Calculated properties

[r²SCAN + T-matrix and Boltzmann transport] diamond (C), B interstitial (B_i), q = -1, n_def = 1 × 10²⁰ cm⁻³, no scattering by free carriers (remark: this method missed its lab check on dopants that give free carriers): mode-averaged phonon-defect scattering rate at ν = 4 THz = 0.33 ns⁻¹, mode-averaged phonon-defect scattering rate at ν = 6 THz = 2.0 ns⁻¹, mode-averaged phonon-defect scattering rate at ν = 8 THz = 9.0 ns⁻¹, mode-averaged phonon-defect scattering rate at ν = 12 THz = 180 ns⁻¹, mode-averaged phonon-defect scattering rate at ν = 16 THz = 130 ns⁻¹, mode-averaged phonon-defect scattering rate at ν = 24 THz = 110 ns⁻¹
[r2SCAN] W in Im-3m, in hydrostatic tension: W–W bond length (most elongated bond, mean linear strain ε = 0%) = 2.743 angstrom, W–W bond length (most elongated bond, mean linear strain ε = 0.8%) = 2.765 angstrom, W–W bond length (most elongated bond, mean linear strain ε = 2%) = 2.797 angstrom, W–W bond length (most elongated bond, mean linear strain ε = 4%) = 2.852 angstrom, W–W bond length (most elongated bond, mean linear strain ε = 6%) = 2.907 angstrom, W–W bond length (most elongated bond, mean linear strain ε = 8%) = 2.962 angstrom
[B2GP-PLYP-D3(BJ)//ωB97X-D3(BJ)] H-loss channel forming OsH2⁻ in DEA to gaseous OsH3 (remark: not checked against measurements): thermochemical threshold at 0 K = 1.59 eV
[HSE06] Si2N2O in Cmc21, Ti migration by the interstitial mechanism, path: the lowest for long-range travel along one line, charge +2 (remark: not checked against measurements): activation energy for migration = 0.86 eV
[ωB97M-V/SMD//B3LYP-D4] the transition state in the aqueous oxidation of the Ge-Ge bond of GeH(SiH3)2-GeH3 (a cluster model of SiGe) by H2O2, 3 further explicit waters, etchant at 1 mol/L, one-step oxidation; at this point: 2 Ge-O bonds form, Ge-Ge breaks, O-O breaks and 4 H transfers (remark: probably too high, as this functional overestimates saddles with a long O-O bond): Ge-Ge Wiberg bond order (bond to the leaving group) = 0.64, IAO atomic charge at the Ge centre = 0.01 e, q_IAO(leaving Ge) = 0.44 e, Wiberg bond index of the forming Ge–O bond = 0.23
[ωB97M-V//ωB97X-D3(BJ)] gas-phase dissociative electron attachment e⁻ + SnCl2(OiPr) → SnCl(OiPr)⁻ + Cl (remark: not checked against measurements): thermochemical threshold at 0 K = 0.70 eV
[r²SCAN+rVV10] (Ta_MoV_Te) pair in suspended monolayer 2H-MoTe2 (remark: a lower bound, as the guest's own compounds aren't counted; not checked against measurements): defect formation energy in the neutral charge state, Mo-rich limit, bulk bcc Ta as the Ta reservoir = 1.92 eV, defect formation energy in the neutral charge state, Te-rich limit, bulk bcc Ta as the Ta reservoir = 1.59 eV
[r²SCAN+rVV10//rev-vdW-DF2] SiH2Cl adsorbed on (112)-oriented, Si-terminated tetragonal MoSi2 after prior adsorption of 12.1 O atoms/nm², 1.24 nm² of surface per periodic cell (remark: the same calculation in rev-vdW-DF2 missed its lab check on clean surfaces; the surface itself rearranges; an adsorbed state may be short-lived; the layer has a lower arrangement that the search missed; may include a further rebuilding of the surface): change in adsorption energy relative to the clean surface (positive = weaker binding) = 0.66 eV
[transition-state theory with Eckart tunneling on ωB97M-V//ωB97X-D3(BJ)] exchange reaction Al(CH3)2Cl(g) + Si2H6(g) → AlH(CH3)Cl(g) + CH3SiH2SiH3(g) (remark: not checked against measurements): high-pressure-limit log₁₀(reaction efficiency per collision) at 100 °C = -19.8, high-pressure-limit log₁₀(reaction efficiency per collision) at 200 °C = -16.9, high-pressure-limit log₁₀(reaction efficiency per collision) at 300 °C = -15.0, high-pressure-limit log₁₀(reaction efficiency per collision) at 400 °C = -13.6
[B3LYP-D4/C-PCM] oxidative attack of aqueous HO2⁻ on the Si–Ge bond of the SiH2(OH)–GeH3 cluster model of SiGe, 3 more waters included explicitly, 1 mol dm⁻³ etchant, oxidation proceeds stepwise (remark: this method missed its lab check; ωB97M-V's barriers for Ge and SiGe are far above those from measured etch rates): free energy rise between the two structures that determine the ωB97M-V barrier (25 °C) = 44.3 kJ/mol
[transition-state theory on PBE0-D3(BJ)] gas-phase reaction PdCp(allyl) + H2 → Pd(allyl)H + CpH (remark: not checked against measurements; the saddle lies below the separated products; oxidative addition wasn't searched): log10 of the pseudo-first-order rate constant in s⁻¹ at 100 Pa of co-reactant and 200 °C = -5.3, log10 of the pseudo-first-order rate constant in s⁻¹ at 100 Pa of co-reactant and 300 °C = -3.7, log10 of the pseudo-first-order rate constant in s⁻¹ at 100 Pa of co-reactant and 400 °C = -2.5
[LDA] (Zn, Hf)-codoped w-GaN with Zn on 16.7% and Hf on 16.7% of cation sites, no applied stress, one SQS realization with cell contents Ga32Zn8Hf8N48 (remark: not checked against measurements): static dielectric constant perpendicular to c at fixed strain = 11.03, static dielectric tensor component ε_33 at fixed strain = 13.89
[r²SCAN-D4//ωB97X-D3(BJ)] dissociative ionization of gaseous Ni(CO)2(PH3) by electron impact to give Ni(CO)(PH3) + CO⁺ + 2 e⁻ (remark: not checked against measurements): thermochemical threshold at 0 K = 15.74 eV
[RPBE on r²SCAN geometries] Au-for-Ta substitution in amorphous Ru50Ta50, average over sites (remark: not checked against measurements; a learned potential made the glass; only 2 sites gave a value; sites were chosen for an easy hop of the host's atom): energy gained on bringing a Ta vacancy from far away to a neighbouring site = 0.12 eV, hopping barrier to a neighbouring vacant Ta site = 0.72 eV
[r²SCAN + transition-state theory] single hydrogen atom at an oxygen vacancy site in amorphous In-Ga-Zn oxide, cation ratio In:Ga:Zn = 2:1:3, average over sites (remark: a learned potential made the glass; not checked against measurements; in r2SCAN it would probably ionise first at some sites): log10 of the rate in Hz at 100 °C for the lowest-barrier hop that takes H off a metal and into a hydroxyl, charge +1 = -2.3, log10 of the rate in Hz at 250 °C for the lowest-barrier hop that takes H off a metal and into a hydroxyl, charge +1 = 2.1, log10 of the rate in Hz at 400 °C for the lowest-barrier hop that takes H off a metal and into a hydroxyl, charge +1 = 4.5
[r²SCAN with semicore states] low-density amorphous structure of InGaZnO4 at 4.75 grams per cubic centimetre, Zn atom (bonded to 4 O at 1.92 to 2.12 Å), sample 4, generated by quenching, no defect introduced (remark: such values missed their lab check; a learned potential made the glass): ⁶⁷Zn quadrupolar coupling constant C_Q = 33.0 MHz
[DD-PBE0 on r²SCAN+rVV10 geometries] (111)-oriented SrTiO3/SrZrO3 perovskite superlattice, alternating 1 and 3 cation layers, stress-free, space group P21/c (remark: not checked against measurements): theoretical electronic band gap = 4.88 eV
[harmonic transition-state theory on RPBE//rev-vdW-DF2] the reaction BC* → B* + C* on Al/Ni-terminated NiAl(110) (remark: the saddle has no imaginary mode on a rigid slab): 200 °C forward rate constant, log10(k/s⁻¹) = -0.6, 300 °C forward rate constant, log10(k/s⁻¹) = 1.8, 400 °C forward rate constant, log10(k/s⁻¹) = 3.5, log10 of the reverse reaction rate per site in s⁻¹ at unit coverages and 300 °C = 2.7
[PBEsol + Landauer transport] Cl impurity at the bcc Mo Σ9 (114)[1-10] symmetric tilt GB, interstitial occupancy, solute areal density of 1.19×10¹⁴ cm⁻² (remark: the same calculation in r2SCAN missed its lab check on pure metals' clean boundaries; may not be converged): additional specific resistance due to the solute = 0.118 fΩ m², Sharvin-corrected specific resistance = 0.959 fΩ m², mean electron reflection probability = 54.9 %, Landauer conductance per unit area = 0.5723 ×10¹⁵ S/m²
[rev-vdW-DF2] vacant Te site in free-standing monolayer 2H-WTe2 (remark: such values missed their lab check): (2+/0) CTL above the VBM = -0.60 eV, (2+/0) CTL below the CBM = 1.70 eV, vacuum-referenced (+2/0) charge transition level = -5.50 eV, (0/-) CTL above the VBM = 1.16 eV, (0/-) CTL below the CBM = -0.06 eV, vacuum-referenced (0/-1) charge transition level = -3.74 eV
[scalar-relativistic ωB97M-V] an isolated pair of neutral Al and Sr atoms, lowest electronic state found, relative to the separate atoms (remark: not checked against measurements): interaction energy at a separation of 1.1 Å = 76.45 eV, interaction energy at a separation of 1.2 Å = 53.12 eV, interaction energy at a separation of 1.3 Å = 36.90 eV, interaction energy at a separation of 1.4 Å = 25.86 eV, interaction energy at a separation of 1.5 Å = 18.41 eV, interaction energy at a separation of 1.6 Å = 13.35 eV
[ωB97M-V//ωB97X-D3(BJ)] the gas-phase dissociative ionization e⁻ + Fe(dmbd) → Fe + dmbd⁺ + 2 e⁻, dmbd: 2,3-dimethylbutadiene (remark: not checked against measurements): thermochemical threshold at 0 K = 9.04 eV
[r²SCAN+rVV10] anatase TiO2, (001) film at +2% biaxial strain, space group I41/amd (remark: not checked against measurements): O-projected weight of the valence band edge = 0.97, normalized projection of the CBM onto Ti atoms = 0.98
[harmonic transition-state theory on r²SCAN+rVV10//rev-vdW-DF2] the reaction SiCl2* → SiCl* + Cl* on Rh(111) (remark: the same calculation in rev-vdW-DF2 missed its lab check on barriers; the slab's lower magnetic state isn't used): 200 °C forward rate constant, log10(k/s⁻¹) = 11.3, 300 °C forward rate constant, log10(k/s⁻¹) = 11.6, 400 °C forward rate constant, log10(k/s⁻¹) = 11.8, log10 of the reverse reaction rate per site in s⁻¹ at unit coverages and 300 °C = 5.8, log10 of the reactive uptake coefficient per gas-surface collision at T = 300 °C = 0.0